Calculated properties

When a (10-11) film of magnesium diboride (with a thickness of about 11 Å) is calculated with PBEsol, the vacuum work function is 3.6 eV.

We ran HSE06 on a (010) film of TiRu3Al2 (about 13 Å thick ({110} on the underlying cubic axes), with Ga for the outermost Al) and found that its vacuum work function is 4.7 eV.

When a (100) film of YNi₂Zn₄ (≈10-Å-thick layer with the outermost Zn substituted by Hg, indices in the ordered crystal's lattice basis) is calculated with r2SCAN, the vacuum work function is 4.4 eV.

When Hf₂CSe (112̄0) (space group R3m, no. 160) (film 8.4 angstroms in thickness) is calculated with HSE03, the vacuum work function is 3.8 eV.

We ran r2SCAN on Y₂SbTe (110) (space group P4/mmm, no. 123) (film 9.2 angstroms in thickness) (remark: doubtful) and found that its vacuum work function is 3.2 eV.

We ran BLYP on the (10-10) surface of MnHfSb2 (space group P-3m1) (3.4 Å film) and found that its vacuum work function is 4.1 eV.

When iron diantimonide (010) (space group Pnnm, no. 58) (film 6.4 angstroms in thickness) is calculated with PBEsol, the vacuum work function is 4.7 eV.

We ran optPBE-vdW on La₆NbO₁₂ (101̄1) (space group R3̄, no. 148) (film 13.2 angstroms in thickness) and found that its vacuum work function is 5.5 eV.

When Nb₃Si₂ (101) (space group P4/mbm, no. 127) (film 10.8 angstroms in thickness) is calculated with PBEsol, the vacuum work function is 3.9 eV.

We ran r2SCAN on a (010) film of TiPt₂ (with a thickness of about 8 Å) and found that its vacuum work function is 4.5 eV.

We ran PBEsol on ScAu₃ (100) (space group Pmmn, no. 59) (film 9.6 angstroms in thickness) and found that its vacuum work function is 4.5 eV.

When the (10-10) surface of MgYSc2Zn4 (space group R-3m) (6.8 Å film) is calculated with r2SCAN, the vacuum work function is 3.5 eV.

We ran PBEsol on the (10-11) surface of MgCoO3 (space group R-3) (8.1 Å film) and found that its vacuum work function is 4.8 eV.

When a (10-10) film of SrMgAg₂Ga₂ (with a thickness of about 12 Å) is calculated with r2SCAN, the vacuum work function is 4.2 eV.

We ran rMS-RPBEl on Mn₂Al (110) (space group I4/mmm, no. 139) (film 9.7 angstroms in thickness) and found that its vacuum work function is 4.7 eV.

We ran LDA on the (110) surface of HfPt2Au (space group P4/mmm) (9.7 Å film) and found that its vacuum work function is 5.1 eV.